r2SCAN gives Ru2Rh2NiAl5 [P4mm, tetragonal] a lattice constant a of 2.978 Å, a lattice constant c of 14.60 Å, a density of 7.713 g/cm³, a mean distance to the nearest neighbour of 2.543 Å and a shortest distance between two atoms of 2.510 Å.

r2SCAN gives Pb7SSe4Te2 [I4mm, tetragonal] a lattice constant a of 4.431 Å and a lattice constant c of 44.17 Å.

r2SCAN predicts that Bi incorporated on the Te sublattice in chalcopyrite CuInTe2 (substituted fraction x = 1/16) (remark: doubtful: the k-mesh, or the interpolation on it, may be too coarse) has a lattice constant a of 6.253 Å and a lattice constant c of 12.47 Å.

r2SCAN predicts that Sc incorporated on the Zr sublattice in ZrCuGa [F-43m, cubic] (substituted fraction x = 1/8) has a lattice constant a of 5.960 Å, a mean distance from the doped site to its 4 nearest neighbours of 2.578 Å and a change in volume per atom of 0.194 %.

r2SCAN predicts that Au substituting for Pd (site 2 of 4) in Pd9AgBi2 [P4/mmm] (1 in 18) has a lattice constant a of 4.051 Å, a lattice constant c of 12.29 Å, a mean distance from the doped site to its 12 nearest neighbours of 2.927 Å and a change in volume per atom of 1.112 %.

r2SCAN gives Ni substituting for Fe in Y2FeIr4P3 [P-4m2] (1 in 4) a lattice constant a of 4.035 Å, a lattice constant c of 9.834 Å, a mean distance from the doped site to its 4 nearest neighbours of 2.377 Å and a change in volume per atom of -0.214 %.

r2SCAN predicts that InAl2NP2 [Imm2, orthorhombic] has a lattice constant a of 3.771 Å, a lattice constant b of 11.07 Å and a lattice constant c of 5.258 Å.

r2SCAN predicts that Hf3Zr4TiN8 [Cm, monoclinic] has a lattice constant a of 5.543 Å, a lattice constant b of 3.200 Å and a lattice constant c of 20.96 Å.

r2SCAN predicts that Sn substituting for As (site 2 of 4) in Ga8As5Sb3 [P-4] (1 in 10) has a lattice constant a of 5.862 Å, a lattice constant c of 11.77 Å, a mean distance from the doped site to its 4 nearest neighbours of 2.616 Å and a change in volume per atom of 1.453 %.

r2SCAN predicts that Cd incorporated on the In sublattice (4-fold site) in MgLa2Zn4In3 [C222, orthorhombic] (substituted fraction x = 1/9) has a lattice constant a of 6.346 Å, a lattice constant b of 6.358 Å, a lattice constant c of 11.30 Å, a mean distance from the doped site to its 4 nearest neighbours of 2.715 Å and a change in volume per atom of 0.016 %.

r2SCAN gives Au incorporated on the Hg sublattice in HgZn2Se3 [Cc, monoclinic] (substituted fraction x = 1/6) a lattice constant a of 7.098 Å, a lattice constant b of 12.38 Å, a lattice constant c of 7.090 Å, a mean distance from the doped site to its 4 nearest neighbours of 2.587 Å and a change in volume per atom of -0.852 %.

r2SCAN predicts that Cu incorporated on the Pd sublattice (next to 4 Ca and 8 Pd) in CaTaPd6 [P4/mmm, tetragonal] (substituted fraction x = 1/24) has a lattice constant a of 4.002 Å, a lattice constant c of 7.982 Å, a mean distance from the doped site to its 12 nearest neighbours of 2.891 Å and a change in volume per atom of -0.585 %.